DFT results

According to r2SCAN, the (0001) surface of PuCl3 (space group P63/m) (8.3 Å film) has a surface formation energy of 0.22 J m⁻².